Calculated properties

- Ba3Fe2GeO9 (P-3m1, #164), in the Ba3Fe2SnO9 lattice: hybrid DFT (HSE06) DOS within ~0.4 eV of EF 0.251 states/eV per atom, spin polarization around the Fermi energy 9.62 %, largest local magnetic moment (spin contribution) 3.829 μ_B
- tungsten niobium carbide (W2Nb2C3) (C2/m, #12): BLYP calculated band-gap energy 0.00 eV
- Ba3TaTi2O9 (P-3m1): DFT (PBEsol) E_form -3.19 eV per atom
- IrRh6In (P4/mmm), +3% uniaxial strain along [001], other dimensions held: r2SCAN+SOC DOS within ~0.2 eV of EF 0.907 states/eV per atom, strain energy Es 13.86 meV per atom, uniaxial stress (tension positive) 9.726 GPa
- YSiGe (P-6m2), P-6m2 order with 33% unlike pairs: PET-OMat-S (machine-learned potential) E_form -0.49 eV per atom
- Mn-Fe-Pt compound MnFe5Pt2 (I4/mmm, #139): PBEsol+DMFT calculated band-gap energy 0.00 eV
- Ga3O (P6322): MS0 E_form -0.26 eV per atom
- Ag-Cu compound Ag9Cu (C2/m, #12): optPBE-vdW DOS within ~0.2 eV of EF 0.252 states/eV per atom
- tungsten vanadium telluride (WVTe4) (Cm, #8): r2SCAN+SOC (remark: doubtful: it includes the strain energy of another functional's geometry) E_form -0.21 eV per atom
- Pd-Pt-Ni compound Pd2PtNi3 (R-3m, #166): MACE-MPA-0 (machine-learned potential) mean atomic volume 13.4 Å^3/atom
- Rb2TaNbO6 (Imm2): hybrid DFT (HSE06) mean atomic volume 13.5 Å^3/atom
- AgCdCuSe4Si (I-4, #82): hybrid DFT (HSE06) E_form -0.50 eV per atom
- GePbSe4Sr (Ama2, #40), strained +1.2% in shear between [100] and [010]: DFT-LDA strain energy Es 0.189 meV per atom, τ 0.191 GPa
- CCo2LaSi2Y (Cm, #8): PET-OMat-S (machine-learned potential) E_form -0.65 eV per atom
- Ba-Pt-Ni compound Ba2PtNi3 (R-3m, #166), uniaxial [0001] strain of +1%: PET-OMat-S (machine-learned potential) strain energy Es 0.534 meV per atom, uniaxial stress (tension positive) 0.882 GPa
- HfNO2Sc (I212121, #24), (001) in-plane biaxial strain of -1%: MACE-MPA-0 (machine-learned potential) strain energy Es 3.067 meV per atom, direction-averaged in-plane stress σip (positive for tension) -3.987 GPa
- manganese molybdenum oxide (MnMoO4) (C2/c, #15): DFT-LDA (remark: not the ground state) net spin moment 0.83 Bohr magnetons per atom
- Co-Ni-Cu compound Co4NiCu3 (R-3m, #166), at p = 2.5 GPa: DFT (PBEsol) mean atomic volume 10.7 Å^3/atom
- C5OsSe5 (C2/c, #15): hybrid DFT (HSE06) (remark: doubtful: it includes the strain energy of another functional's geometry) E_form 1.04 eV per atom
- tin lead sulfide (Sn2PbS3) (I4/mmm, #139): rVV10 theoretical density 5.706 g/cm3, average nearest-neighbour interatomic distance 2.927 Å, cell parameter a 4.203 Å, unit cell dimension c 17.82 Å, mean distance d_avg of the 6 nearest atoms from the Pb site 2.988 Å
- W-Co-Al compound W2CoAl3 (R-3m, #166): DFT (r2SCAN) mean atomic volume 13.5 Å^3/atom
- CaIn2As2 (P63/mmc): DFT (r2SCAN) GH 34.39 GPa, VRH Young's modulus 84.85 GPa, elastic tensor component C11 103.5 GPa, elastic tensor component C12 28.30 GPa, elastic tensor component C13 28.68 GPa
- tantalum tungsten arsenide (Ta3WAs4) (P-1, #2): DFT (PBEsol) mean atomic volume 17.0 Å^3/atom
- MnCo7 (Fm-3m), at 9 GPa: DFT (r2SCAN) (remark: doubtful) mean atomic volume 10.7 Å^3/atom